DFT results

[revTPSS] ScGaMgO4 (R3m), (11-20) surface, 5.0 Å film: E_vac − E_VBM = 5.6 eV
[DFT (PBEsol)] ordered Mg0.5Zn0.5O (No. 12), (010) facet, 7.6 Å thin film: E_vac − E_VBM = 4.9 eV
[DFT (LDA)] SnO2 (tin(IV) oxide) (No. 82), (100) facet, 10.0 Å thin film: E_vac − E_VBM = 8.3 eV [lab value: SnO2 (P42/mnm): ionisation energy 7.9 eV]
[DFT (PBE)] ZnSiN2 (P3m1), (11-20) surface, 4.6 Å film: E_vac − E_VBM = 5.5 eV
[DFT (PBE)] SiO2 (silicon(IV) oxide) (No. 141), (100) facet, 3.5 Å thin film: E_vac − E_VBM = 8.1 eV [lab value: SiO2 (amorphous): ionisation energy 9.4 eV]
[PBE+D3] GeSiN2O (No. 8), (010) facet, 9.0 Å thin film: E_vac − E_VBM = 6.5 eV
[PBE+D3(BJ)] rhombohedral dibismuth triselenide, 2D sheet, 1-layer: E_vac − E_VBM = 5.9 eV
[DFT (PBE)] Cd2ZnSSe2 (No. 119), (100) facet, 4.2 Å thin film: E_vac − E_VBM = 5.7 eV
[HSE06@PBE] MgCd2Se3 (P63mc), (10-10) surface, 3.8 Å film: E_vac − E_VBM = 6.3 eV
[DFT (PBE)] zinc-blende beryllium telluride, (110) facet, 5.9 Å thin film: E_vac − E_VBM = 5.4 eV
[revPBE+D3] potassium magnesium arsenide (KMgAs) (No. 186), (11-20) facet, 4.5 Å thin film: E_vac − E_VBM = 2.5 eV
[optB88-vdW] double perovskite LiLa2RuO6, (010) facet, 11.6 Å thin film (remark: not the ground state): E_vac − E_VBM = 5.1 eV
[hybrid DFT (HSE06)] BiSbSeTe2 (No. 10), 2D sheet, 2-layer slab: E_vac − E_VBM = 5.3 eV
[DFT (PBEsol)] W2MoTeS3Se2, sheet (remark: doubtful): E_vac − E_VBM = 5.1 eV
[HSE06@PBE] ordered Sn0.2Ge0.8S0.2Te0.8 (No. 8), (010) facet, 4.2 Å thin film: E_vac − E_VBM = 5.0 eV
[PBE+D3(BJ)] 6H-PbI2 (P3m1), sheet, 1 layer: E_vac − E_VBM = 6.3 eV
[HSE06@PBE] InSb (indium monoantimonide), (110)-oriented film, ~9 Å thick, outermost Sb replaced by As: E_vac − E_VBM = 5.0 eV
[DFT (r2SCAN)] c-boron nitride, (110) facet, 3.8 Å thin film: E_vac − E_VBM = 6.5 eV
[DFT (LDA)] WSTe (No. 164), 2D sheet, 3-layer slab (remark: doubtful): E_vac − E_VBM = 5.2 eV
[DFT (PBE)] CrVO4 (chromium(III) vanadate) (No. 109), (110) facet, 4.6 Å thin film: E_vac − E_VBM = 6.0 eV
[HSE06@PBE] Li2O (Fm-3m), (111) surface, 8.0 Å film: E_vac − E_VBM = 5.2 eV
[DFT (PBEsol)] KI (potassium iodide), (001)-oriented film, ~11 Å thick, outermost K replaced by Na: E_vac − E_VBM = 6.1 eV
[RPBE] Cd2SeS (Pmn21), (100) surface, 4.3 Å film: E_vac − E_VBM = 5.8 eV
[AM05] θ-aluminum(III) oxide, (001) facet, 10.9 Å thin film: E_vac − E_VBM = 6.5 eV
[DFT (LDA)] ordered Mg0.75Zn0.25O (No. 156), (11-20) facet, 8.0 Å thin film: E_vac − E_VBM = 5.6 eV
[revPBE] SnGe3Se4, sheet (remark: doubtful: it relaxed to a cell whose proportions differ from the given one's by over 8%): E_vac − E_VBM = 4.9 eV
[rev-vdW-DF2] PbSnO2 (P21/m), sheet, 2 layers: E_vac − E_VBM = 4.4 eV
[PBE+D3(BJ)] InOBr (indium oxide bromide) (No. 59), 2D sheet, 2-layer slab: E_vac − E_VBM = 7.2 eV
[DFT (PBEsol)] ordered W0.5Mo0.5N (No. 156), (11-20) facet, 5.8 Å thin film: E_vac − E_VBM = 4.2 eV
[DFT (PBEsol)] Li3Sb (trilithium antimonide) (No. 225), (110) facet, 6.9 Å thin film: E_vac − E_VBM = 4.1 eV [lab value: Li3Sb (α, Na3As type, P63/mmc): ionisation energy 3.9 eV (photoemissive threshold)]
[HSE06@PBE] MgZnTe2 (P3m1), (11-20) surface, 6.7 Å film: E_vac − E_VBM = 6.1 eV
[r2SCAN+D3(BJ)] Bi2Te3 (dibismuth tritelluride) (No. 166), 2D sheet, 1-layer: E_vac − E_VBM = 5.6 eV [lab value: Bi2Te3 (R-3m): ionisation energy 5.3 eV (photoemission threshold)]